compound & symmetry & theory & formation energy [eV per atom] \\
\hline
Rb2CdZnP2 & P-6m2 & HSE & -0.4 \\